{"compound": "α-AlF3(01-12), 5c site", "system": "reaction Al(acnac)2* + F* + Hacnac(g) → Al(acnac)3* + HF(g) (acnac = 4-iminopent-2-en-2-olate) at a top Al atom (originally bonded to 5 F), 1.92 nm² cell", "method": "HSE06-D3(BJ)//r²SCAN+rVV10", "remark": "not checked against measurements; a state may be metastable", "ΔE_uptake of the ligand [eV]": 1.15}
{"compound": "GaF3 in the amorphous phase", "system": "reaction Ga(C2H5)* + F* + C2H6(g) → Ga(C2H5)2* + HF(g) at a top Ga atom (originally bonded to 5 F), 1.39 nm² cell", "method": "ωB97M-V//r²SCAN+rVV10", "remark": "not checked against measurements; a state may be metastable; one site of one small amorphous model", "ΔE_uptake of the ligand [eV]": 1.79}
{"compound": "HfF4(100) surface", "system": "reaction Hf* + DME(g) → Hf(DME)* (DME = 1,2-dimethoxyethane) at a top Hf atom (originally bonded to 6 F), 1.52 nm² cell", "method": "HSE06-D3(BJ)//r²SCAN+rVV10", "remark": "not checked against measurements", "ΔE_uptake of the ligand [eV]": -1.63}
{"compound": "LaCl3(10-10) surface", "system": "reaction La(NH2)2* + Cl* + NH3(g) → La(NH2)3* + HCl(g) at a top La atom (originally bonded to 8 Cl), 1.96 nm² cell", "method": "r²SCAN+rVV10", "remark": "not checked against measurements; a state may be metastable", "ΔE_uptake of the ligand [eV]": 1.79}
{"compound": "pristine α-Al2O3(0001)", "system": "reaction Al(OCH3)2* + CH3OH(g) → Al(OCH3)3* + H* (on O) at a top Al atom (originally bonded to 3 O), 1.37 nm² cell", "method": "rev-vdW-DF2//r²SCAN+rVV10", "remark": "not checked against measurements", "ΔE_uptake of the ligand [eV]": -3.13}
{"compound": "pristine MgO(100) surface", "system": "reaction MgCl2* + CH3CN(g) → MgCl2(CH3CN)* at a top Mg atom (originally bonded to 5 O), 1.41 nm² cell", "method": "RPBE//r²SCAN+rVV10", "remark": "not checked against measurements; a state may be metastable", "ΔE_uptake of the ligand [eV]": 0.17}
{"compound": "amorphous SiO2 with 1.4 free OH per nm²", "system": "reaction Si(hfac)* + Hhfac(g) → Si(hfac)2* + H* (on O) at a top Si atom (originally bonded to 4 O), 1.45 nm² cell", "method": "RPBE//r²SCAN+rVV10", "remark": "not checked against measurements; a state may be metastable; another Si also takes a fifth neighbour, which the equation doesn't show; crowded by its periodic images; one patch of a glass that a learned potential made; the site is in a strained three-membered ring; the surface is metastable, as it has a lower form", "ΔE_uptake of the ligand [eV]": 0.09}
{"compound": "ZnF2(110) with a single extra ZnF2 formula unit", "system": "reaction ZnBr* + F* + SiBr4(g) → ZnBr2* + SiFBr3(g) at the added Zn atom (originally bonded to 5 F), 1.65 nm² cell", "method": "HSE06-D3(BJ)//r²SCAN+rVV10", "remark": "not checked against measurements", "ΔE_uptake of the ligand [eV]": -1.01}